DFT results

| Crystal | System | Theory | Remark | Result |
|---|---|---|---|---|
| amorphous indium gallium oxide with an atomic In:Ga ratio of 1:5 | O atom (bonded to 3 Ga; 3.12 Å from the defect) at an O vacancy (charge 0; the missing O was bonded to 3 Ga; nearest metals Ga at 1.5 Å, Ga at 1.6 Å, Ga at 2.3 Å, In at 3.5 Å and Ga at 3.7 Å) | r²SCAN | such values missed their lab check; a learned potential made the glass | ¹⁷O quadrupolar coupling constant C_Q 6.06 MHz; EFG asymmetry parameter η 0.72 |
| a-InGaZnO (In:Ga:Zn = 3:2:1) | O atom (bonded to 2 In, 1 Ga and 1 Zn; 3.58 Å from the defect) at an O vacancy (charge +2; the missing O was bonded to 1 In, 2 Ga and 1 Zn; nearest metals Zn at 2.4 Å, Ga at 2.5 Å, In at 2.8 Å, Ga at 2.9 Å and Ga at 3.5 Å) | LAK on r²SCAN geometries | such values missed their lab check; a learned potential made the glass; the sign means little, as η is near 1 | ¹⁷O quadrupolar coupling constant C_Q 2.08 MHz |
| amorphous In-Ga-Zn oxide (In:Ga:Zn = 1:4:1) | O atom (bonded to 3 Ga at 1.90 to 1.92 Å), defect-free, quenched sample 6 | LAK on r²SCAN geometries | such values missed their lab check; a learned potential made the glass | ¹⁷O quadrupolar coupling constant C_Q 5.70 MHz |
| a-InGaZnO (In:Ga:Zn = 2:3:1) | O atom (bonded to 1 In and 2 Ga; 3.79 Å from the defect) at interstitial H (charge -1; as a hydroxyl; nearest metals Ga at 2.5 Å, In at 2.7 Å, In at 2.8 Å, In at 3.0 Å and Ga at 3.0 Å) | r²SCAN | such values missed their lab check; a learned potential made the glass; it may ionize in a larger cell; metals trap two of the electrons, and in HSE06 such forms are almost never as stable as charge +1 | ¹⁷O quadrupolar coupling constant C_Q 3.68 MHz; EFG asymmetry parameter η 0.61 |
| amorphous indium gallium oxide with an atomic In:Ga ratio of 2:1 | O atom (bonded to 4 In; 3.76 Å from the defect) at an O vacancy (charge 0; the missing O was bonded to 2 In and 1 Ga; nearest metals In at 1.7 Å, In at 1.9 Å, Ga at 2.0 Å, In at 3.6 Å and In at 3.8 Å) | HSE06 on r²SCAN geometries | such values missed their lab check; a learned potential made the glass | ¹⁷O quadrupolar coupling constant C_Q 3.24 MHz |
| amorphous In-Ga oxide (In:Ga = 1:1) | O atom (bonded to 2 In and 2 Ga; to 1 In and 2 Ga without the defect; 2.27 Å from the defect) at an O vacancy with one H 3.2 Å away (charge -1; as H on metal; the missing O was bonded to 1 In and 2 Ga; the metals nearest to the vacant site are In at 1.7 Å, Ga at 1.7 Å, Ga at 2.2 Å, Ga at 2.6 Å and Ga at 3.5 Å) | HSE06 on r²SCAN geometries | such values missed their lab check; a learned potential made the glass; metals trap two of the electrons, and in HSE06 such forms are almost never as stable as charge +1; includes a lasting rearrangement of the glass | ¹⁷O quadrupolar coupling constant C_Q -2.22 MHz |
| amorphous indium zinc oxide with an atomic In:Zn ratio of 5:1 | O atom (bonded to 3 In at 2.09 to 2.25 Å), melt-quench model no. 5, without defects | LAK on r²SCAN geometries | such values missed their lab check; a learned potential made the glass | ¹⁷O quadrupolar coupling constant C_Q 3.43 MHz |
| amorphous In-Zn oxide (In:Zn = 2:1) | O atom (bonded to 4 In; 3.42 Å from the defect) at interstitial H (charge -1; as a hydroxyl; nearest metals In at 2.4 Å, In at 2.7 Å, In at 2.7 Å, In at 2.8 Å and Zn at 2.8 Å) | r²SCAN | such values missed their lab check; a learned potential made the glass; the structure isn't a minimum in HSE06; it may ionize in a larger cell; metals trap two of the electrons, and in HSE06 such forms are almost never as stable as charge +1 | ¹⁷O quadrupolar coupling constant C_Q 3.19 MHz; EFG asymmetry parameter η 0.33 |
| a-InGaZnO (In:Ga:Zn = 2:1:3) | O atom (neighbours Zn at 1.94 Å (which has 5 O), Zn at 2.01 Å (4 O), In at 2.21 Å (6 O), In at 2.21 Å (5 O); 3.73 Å from the defect) at an O vacancy (charge 0; the missing O was bonded to 1 Ga and 3 Zn; nearest metals Ga at 1.6 Å, Zn at 1.7 Å, Zn at 1.9 Å, Zn at 2.4 Å and Zn at 3.4 Å) | HSE06 on r²SCAN geometries | such values missed their lab check; a learned potential made the glass; the sign means little, as η is near 1 | ¹⁷O quadrupolar coupling constant C_Q 2.15 MHz; EFG asymmetry parameter η 0.87 |
| amorphous gallium zinc oxide with an atomic Ga:Zn ratio of 5:1 | O atom (bonded to 2 Ga and 1 Zn at 1.83 to 1.99 Å), melt-quench model no. 4, without defects | LAK on r²SCAN geometries | such values missed their lab check; a learned potential made the glass | ¹⁷O quadrupolar coupling constant C_Q 5.02 MHz |
| amorphous indium gallium oxide with an atomic In:Ga ratio of 1:2 | O atom (bonded to 1 In and 2 Ga at 1.78 to 2.25 Å), melt-quench model no. 4, without defects | LAK on r²SCAN geometries | such values missed their lab check; a learned potential made the glass | ¹⁷O quadrupolar coupling constant C_Q 4.39 MHz |
| amorphous gallium zinc oxide with an atomic Ga:Zn ratio of 1:1 | O atom (bonded to 1 Ga and 2 Zn; 3.13 Å from the defect) at interstitial H (charge -1; as a hydroxyl; nearest metals Ga at 2.3 Å, Zn at 2.4 Å, Zn at 2.6 Å, Zn at 2.7 Å and Zn at 2.9 Å) | HSE06 on r²SCAN geometries | such values missed their lab check; a learned potential made the glass; metals trap two of the electrons | ¹⁷O quadrupolar coupling constant C_Q 5.60 MHz |